Calculations on V$_{O}$ in BaSr$_2$(AsO$_4$)$_2$ (R$\bar{3}$m) (Wyckoff site 18h, x = 0.16, y = 0.84, z = 0.56) with r2SCAN with HSE06 band edges (remark: further charges may be stable; The perfect crystal gains by a distortion that a defect or a carrier set off in another calculation, so it is probably unstable at 0 K, and these numbers are for the undistorted form) yield a (2+/0) charge transition level above the VBM of 2.42 eV and a (2+/0) charge transition level below the CBM of 3.68 eV.